Computed values

1. beta-Si3N4 (P63/m), Ge incorporated on the Si sublattice, charge -2, Ge relaxed off the site, like an interstitial beside a vacancy, no free-carrier scattering, 1e20 defects/cm³, averaged over directions: PBEsol (partly with r²SCAN force constants) + T-matrix and Boltzmann transport (remark: the same calculation in r2SCAN missed its lab check on dopants that give free carriers; the defect's scattering is probably a little low; may not be converged in the phonon mesh; this method makes the pure crystal's conductivity far too high) lattice thermal conductivity at 300 K (free paths limited by boundaries to 20 nm) 15.3 W/(m K), lattice thermal conductivity at 300 K (free paths limited by boundaries to 100 nm) 26.7 W/(m K), lattice thermal conductivity at 300 K (free paths limited by boundaries to 1000 nm) 43.2 W/(m K)
2. AlMe3 adsorbed on amorphous SiO2 with 4.1 F per nm², coverage 0.69 per nm², intact: ωB97M-V//r²SCAN+rVV10 (remark: not checked against measurements; one small patch, and a learned potential made the glass; counts from the monomer, though the vapour can be largely dimers; the surface is metastable, as it has a lower form; at best metastable, as a reacted form is lower in r2SCAN+rVV10) adsorption energy (negative if bound) -0.61 eV
3. cubic rocksalt (B1) Ga0.75Sc0.25N with 12.5% gadolinium substitution on the cation sublattice, stress-free, one quasi-random Ga30Sc12Gd6N48 cell: DFT-PBEsol (remark: not checked against measurements) lattice constant a 4.443 Å
4. isolated neutral He–Br atom pair, lowest electronic state found, spin-unrestricted: scalar-relativistic r²SCAN net number of unpaired spins (1.3 Å apart) 1, net number of unpaired spins (1.4 Å apart) 1, net number of unpaired spins (1.5 Å apart) 1, net number of unpaired spins (1.6 Å apart) 1, net number of unpaired spins (1.8 Å apart) 1, net number of unpaired spins (2 Å apart) 1
5. bare W(110) versus amorphous Si3N4 with surface densities of 4.3 nm⁻² NH2 and 4.3 nm⁻² NH, initial uptake of tetrakis(dimethylamido)molybdenum after the inhibitor acetylacetone (enol) (100 Pa; a full layer wherever it stays), precursor at 10 Pa: transition-state theory on r²SCAN+rVV10 (no better than guessing on published processes) (remark: this method missed its lab check on sticking probabilities; first steps on ideal surfaces, not a film's selectivity; one patch of a glass that a learned potential made; the reference surface relaxed to a lower form; the slab has a lower form; this approach missed its lab check on selectivity) log10 of the uptake rate on W(110) over that on Si3N4 (150 °C) -16.4, log10 of the uptake rate on W(110) over that on Si3N4 (250 °C) -13.9, log10 of the uptake rate on W(110) over that on Si3N4 (350 °C) -12.2
6. Rh(C2H5)Cl2* dissociation to Rh(C2H4)Cl2* + H* on the RhAl(110) surface exposing both Al and Rh: RPBE//rev-vdW-DF2 (remark: this method puts whole depositions too far uphill) reaction energy (each species adsorbed separately) 0.01 eV
7. the aqueous equilibrium [Bi(H2O)8]³⁺ + C2H6O7P2²⁻ ⇌ [Bi(C2H6O7P2)(H2O)6]⁺ + 2 H2O, ligand, in any protonation state: 1-hydroxyethane-1,1-diphosphonate: r²SCAN-D4/SMD//B3LYP-D4 with no outer waters (remark: the same calculation in ωB97M-V/SMD missed its lab check; the method's mean absolute error on like measurements is 8.8 log units) log10 of the binding constant at 25 °C 18.6
8. ferroelectric LiTaO3, Y incorporated on the Ta sublattice: DD-RSH-CAM transition level above valence band (-1/-2) 2.13 eV, transition level below conduction band (-1/-2) 4.49 eV
9. an antiparallel bilayer of HfS2 in AbC AcB stacking, at +4% biaxial strain, sites lettered from the bottom, anions in capitals: rev-vdW-DF2 (remark: not checked against measurements) electrostatic potential step (vacuum above minus below) 2.7 mV, interlayer shear mode of rigid layers 13.7 cm-1, interlayer breathing mode of rigid layers 31.0 cm-1, mean electrostatic potential at the upper layer's atoms minus the lower's -1.7 mV
10. OsAl (Pm-3m), B interstitial migration, at the highest saddle for diffusion in three dimensions, B next to 4 Os and 1 Al: DFT-r2SCAN (remark: rough, from a coarse k-mesh) relaxation volume 11.2 Å³
11. LaRuSi (P4/nmm), r2SCAN structure: DFT-PBEsol ballistic conductance per area (across the (001) plane) 0.532 ×10¹⁵ S/m², ballistic conductance per area (across the (100) plane) 0.428 ×10¹⁵ S/m², ballistic conductance per area (across the (110) plane) 0.434 ×10¹⁵ S/m², ballistic conductance per area (across the (101) plane) 0.492 ×10¹⁵ S/m², ballistic conductance per area (across the (111) plane) 0.466 ×10¹⁵ S/m²
12. gaseous Ge(OEt)2, name: diethoxogermanium: ωB97X-D3(BJ) zero-point energy 3.858 eV
13. anatase TiO2 co-doped with 1 Lu on Ti and 1 F on O sites per 8 formula units, lowest arrangement found, stress-free, space group Cmm2, the ideal anatase cell's axes a ≤ b: DFT-PBEsol (remark: the same calculation in PBEsol on the r2SCAN+rVV10 structure missed its lab check) optical permittivity along a 5.79, optical permittivity along b 6.22, optical permittivity along c 5.65
14. reaction [Ga(H2O)6]³⁺ ⇌ [Ga(OH)(H2O)5]²⁺ + H⁺ in aqueous solution: DLPNO-CCSD(T)/CBS//B3LYP-D4 plus ωB97M-V/SMD solvation with no outer waters and a literature proton hydration energy (remark: the same calculation in ωB97M-V/SMD missed its lab check; the method's mean absolute error on like measurements is 4.4 log units) pKa at 25 °C -3.9
15. LaCuAl3 (I4mm), r2SCAN structure: r²SCAN + Boltzmann transport with a constant mean free path (remark: this method missed its lab check) apparent carrier density from the size of the mean Hall coefficient at 295 K 1.47 ×10²² cm⁻³, Hall mobility at 295 K per nm of mean free path 2.10 cm²/(V s)
16. InGaZnO4 (P2/m), Ta incorporated on the Ga sublattice, Ga and Zn ordered in rows, charge +2, atom: Zn with 4 O at 1.92 to 2.07 Å, 3.3 Å from the defect: PBEsol ΔSCF on r²SCAN geometries (remark: such values missed their lab check, which had only other elements) core-level Zn 2p binding-energy shift (relative to the perfect crystal) 0.88 eV
17. Pb segregated at the Σ7 (321)[-111] symmetric tilt grain boundary in fcc Al, substituting on the most compressed Al site, one solute atom per 1.19 nm²: DFT-r2SCAN (remark: this method missed its lab check) segregation energy from a substitutional site in bulk Al (negative if bound) -0.24 eV
18. clean tungsten (110) surface, bis(cyclopentadienyl)dihydridomolybdenum adsorbed on a full inhibitor layer of aniline (bound by aniline → C6H6N* + ½ H2; 2.0 per nm²), 1.48 nm² cell: transition-state theory on optB88-vdW//r²SCAN+rVV10 (remark: not checked against measurements; with estimated vibrations) Arrhenius activation energy of molecular desorption (250 °C) 1.35 eV, log10 of the rate constant of molecular desorption in s⁻¹ (150 °C) 1.8, log10 of the rate constant of molecular desorption in s⁻¹ (250 °C) 4.9, log10 of the rate constant of molecular desorption in s⁻¹ (350 °C) 7.0
19. diffusion of the Si self-interstitial along the coincidence interface of Si-terminated CoSi2(111) with Ti(0001), matched at 7:12 surface cells, rotated by 10.9°, Ti strained by -2.2% and -2.2%: DFT-PBEsol (remark: the same calculation in r2SCAN missed its lab check; an idealized interface; may depend on the cell's width; metastable, as the host can rebuild around the defect; the defect probably lies lower away from the interface; not relaxed in its magnetic state; the defect's lowest form includes an antisite, and might come apart; the interface was relaxed in a higher electronic state) segregation energy from the same defect in bulk CoSi2 (negative if bound) -1.45 eV
20. gaseous Pd(acac), name: (acetylacetonato)palladium: ωB97X-D3(BJ) zero-point energy 3.074 eV
21. Ge, substitutional Mn impurity: DFT-HSE06 (remark: an unsure finite-size correction; not converged with the cell's size; spin-orbit coupling matters here, and is left out; less sure for a partly filled d or f shell; this method missed its lab check) transition level above valence band (0/-1) 0.09 eV, transition level below conduction band (0/-1) 0.66 eV; vs measured: Ge (Fd-3m): defect level above the valence band 0.16 eV (for Mn, acceptor, deep level), defect level below the conduction band 0.37 eV (for Mn, acceptor, Hall and photoconductivity)
22. isolated neutral Ar–Mn atom pair, lowest electronic state found, classical scattering by the repulsive part of the potential, by centre-of-mass energy: scalar-relativistic ωB97M-V (remark: not checked against measurements) momentum-transfer cross section (at 100 eV) 3.24 Å², momentum-transfer cross section (at 300 eV) 1.85 Å², momentum-transfer cross section (at 1000 eV) 0.947 Å², momentum-transfer cross section (at 3000 eV) 0.442 Å²
23. diamond (C), substitutional O impurity, charge -2, no free-carrier scattering, 1e20 defects/cm³: PBEsol (partly with r²SCAN force constants) + T-matrix and Boltzmann transport (remark: the same calculation in r2SCAN missed its lab check on dopants that give free carriers; from a small supercell, whose images affect the defect strongly) mean phonon-defect scattering rate (4 THz) 0.53 ns⁻¹, mean phonon-defect scattering rate (6 THz) 4.0 ns⁻¹, mean phonon-defect scattering rate (8 THz) 140 ns⁻¹, mean phonon-defect scattering rate (12 THz) 190 ns⁻¹, mean phonon-defect scattering rate (16 THz) 140 ns⁻¹, mean phonon-defect scattering rate (24 THz) 120 ns⁻¹
24. HfZrO4 (Pc), Ge incorporated on the Hf sublattice, polar orthorhombic phase, Hf and Zr in alternate (001) planes, charge -1, spin 1/2, about C1 symmetry, nucleus: Zr with 7 O at 2.06 to 2.29 Å, 3.45 Å from the atom with the most spin: DD-PBE0 on HSE06 geometries (remark: this charge is never the stable one; the sign means little, as η is near 1) quadrupole coupling eQVzz/h of ⁹¹Zr 18.3 MHz